Simulation summary

Crystal	Symmetry	Case	Theory	Remark	Result
trigonal GaAl3As2Bi2	P3m1	using the GaAl3As2Sb2 cell parameters	r²SCAN	-	mean nearest-neighbour (NN) spacing 2.508 Å; mean distance between the bismuth site and the 4 closest atoms 2.649 Å
trigonal ordered HgSe0.25Te0.75	P3m1	using the Hg4STe3 cell parameters	r²SCAN	-	mean nearest-neighbour (NN) spacing 2.758 Å; mean distance between the selenium site and the 4 closest atoms 2.709 Å
α-oxygen	C2/m	external pressure of 6 GPa	HSE06+D3	doubtful: two programs disagree under rVV10	mean nearest-neighbour (NN) spacing 1.206 Å
rhombohedral Sn5SSe2Te2	R3m	using the Pb5SSe2Te2 cell parameters	r²SCAN	-	mean nearest-neighbour (NN) spacing 2.956 Å; mean distance between the tin site and the 6 closest atoms 3.153 Å
SnMoTe4	P-6m2	on the lattice of TiMoTe4	r2SCAN+rVV10	-	mean nearest-neighbour (NN) spacing 2.861 Å; mean distance between the tin site and the 6 closest atoms 2.993 Å
triclinic TiTeSe2S2	P-1	using the HfTeSe2S2 cell parameters	r2SCAN+D3(BJ)	-	mean nearest-neighbour (NN) spacing 2.547 Å; mean distance between the titanium site and the 6 closest atoms 2.546 Å
tetragonal NaRbS	P4/nmm	+1% axial strain along [001] at fixed cross-section	GGA-PBEsol	-	mean nearest-neighbour (NN) spacing 2.993 Å; smallest first-neighbour distance of rubidium 3.346 Å; longest Rb bond length in the first coordination shell 3.549 Å
rhombohedral rubidium tantalate	R-3	using the KTaO3 cell parameters	HSE06	-	mean nearest-neighbour (NN) spacing 2.084 Å; mean distance between the rubidium site and the 6 closest atoms 2.785 Å
hexagonal Zr3O2S	P63/mmc	using the Zr3C2S cell parameters	r²SCAN	-	mean nearest-neighbour (NN) spacing 2.397 Å; mean distance between the oxygen site and the 6 closest atoms 2.357 Å
cubic Ni2ZrMg	Fm-3m	strained +0.75% in shear between [001] and [110]	r²SCAN	-	mean nearest-neighbour (NN) spacing 2.678 Å; smallest first-neighbour distance of nickel 2.678 Å; longest Ni bond length in the first coordination shell 2.699 Å
rhombohedral IrCsTe2	R-3m	+2.25% axial strain along [0001] at fixed cross-section	r²SCAN	-	mean nearest-neighbour (NN) spacing 2.991 Å; smallest first-neighbour distance of iridium 2.718 Å; longest Ir bond length in the first coordination shell 2.718 Å
orthorhombic Hg2PbZnSeTe3	Pmm2	using the ZnCdHg2SeTe3 cell parameters	HSE06	-	mean nearest-neighbour (NN) spacing 2.668 Å; mean distance between the lead site and the 4 closest atoms 3.036 Å
tetragonal PbCaTe2	P4/mmm	using the CaSnTe2 cell parameters	HSE06	-	mean nearest-neighbour (NN) spacing 3.187 Å; mean distance between the lead site and the 6 closest atoms 3.189 Å
trigonal Zn2MgTe3	P3m1	using the MgCd2Te3 cell parameters	r²SCAN	-	mean nearest-neighbour (NN) spacing 2.782 Å; mean distance between the zinc site and the 4 closest atoms 2.797 Å
trigonal Ga3PAs2	P3m1	+1.5% axial strain along [0001] at fixed cross-section	r²SCAN	-	mean nearest-neighbour (NN) spacing 2.417 Å; smallest first-neighbour distance of arsenic 2.441 Å; longest As bond length in the first coordination shell 2.480 Å
trigonal ordered Mg0.5Zn0.5S	P3m1	+2.4% biaxial strain parallel to (0001), zero out-of-plane strain	r²SCAN	-	mean nearest-neighbour (NN) spacing 2.396 Å; smallest first-neighbour distance of zinc 2.358 Å; longest Zn bond length in the first coordination shell 2.421 Å
tetragonal AlGa2InSb4	I-4	+3% axial strain along [110] at fixed cross-section	r²SCAN	-	mean nearest-neighbour (NN) spacing 2.699 Å; smallest first-neighbour distance of indium 2.831 Å; longest In bond length in the first coordination shell 2.855 Å
tetragonal PtTiZr2	P4/mmm	using the Zr2TiNi cell parameters	r²SCAN	-	mean nearest-neighbour (NN) spacing 2.859 Å; mean distance between the platinum site and the 8 closest atoms 2.839 Å
orthorhombic K2TeS2	Cmc21	using the Rb2TeS2 cell parameters	HSE06	-	mean nearest-neighbour (NN) spacing 2.807 Å; mean distance between the potassium site and the 9 closest atoms 3.608 Å
monoclinic GaIn2	C2/m	using the In2Sn cell parameters	GGA-PBEsol	-	mean nearest-neighbour (NN) spacing 3.166 Å; mean distance between the gallium site and the 12 closest atoms 3.290 Å
orthorhombic Al4AsBi3	Pmm2	using the Al4AsSb3 cell parameters	HSE06	-	mean nearest-neighbour (NN) spacing 2.560 Å; mean distance between the bismuth site and the 4 closest atoms 2.673 Å
Al4BNAs4	R3m	on the lattice of Al4BNP4	r²SCAN	-	mean nearest-neighbour (NN) spacing 2.118 Å; d_avg (As site to first-shell neighbours) 2.253 Å
rhombohedral ordered Ta0.75Nb0.25S2	R-3m	using the Ta3NbSe8 cell parameters	r2SCAN+D3(BJ)	-	mean nearest-neighbour (NN) spacing 2.490 Å; mean distance between the sulfur site and the 3 closest atoms 2.494 Å
alpha-perfluoromethane	C2/c	-	HSE06+D3	-	mean nearest-neighbour (NN) spacing 1.326 Å; β (conventional cell) 119.4 °; smallest first-neighbour distance of fluorine 1.325 Å; longest F bond length in the first coordination shell 1.326 Å
rhombohedral stannic sulfide	R-3m	+1.6% biaxial strain parallel to (0001), zero out-of-plane strain	r2SCAN+D3(BJ)	-	mean nearest-neighbour (NN) spacing 2.586 Å; smallest first-neighbour distance of tin 2.586 Å; longest Sn bond length in the first coordination shell 2.587 Å
Mn3Si2Al	Cmmm	on the lattice of Mn3Ga2Al	r²SCAN	-	mean nearest-neighbour (NN) spacing 2.639 Å; mean distance between the silicon site and the 12 closest atoms 2.665 Å
monoclinic lead niobate	C2/m	+3% biaxial strain parallel to (001), zero out-of-plane strain	HSE06	-	mean nearest-neighbour (NN) spacing 1.951 Å; smallest first-neighbour distance of lead 2.580 Å; longest Pb bond length in the first coordination shell 2.608 Å
orthorhombic CuSbTe	Pmn21	using the NiSbTe cell parameters	r²SCAN	-	mean nearest-neighbour (NN) spacing 2.574 Å; mean distance between the copper site and the 6 closest atoms 2.611 Å
hexagonal RuMoP	P-62m	using the ZrRuP cell parameters	r²SCAN	-	mean nearest-neighbour (NN) spacing 2.450 Å; mean distance between the molybdenum site and the 15 closest atoms 2.988 Å
Ca2ZnSnN	P4/mmm	on the lattice of Ca2MgSnN	r²SCAN	-	mean nearest-neighbour (NN) spacing 2.491 Å; mean distance between the zinc site and the 2 closest atoms 2.064 Å
TiNiAl2	Cmcm	on the lattice of ScNiAl2	r²SCAN	-	mean nearest-neighbour (NN) spacing 2.476 Å; mean distance between the titanium site and the 13 closest atoms 2.979 Å
4Hb-TaS2	P63/mmc	-2.25% biaxial strain in the (11-20) plane, other dimensions held	r2SCAN+D3(BJ)	-	mean nearest-neighbour (NN) spacing 2.445 Å; smallest first-neighbour distance of sulfur 2.443 Å; longest S bond length in the first coordination shell 2.461 Å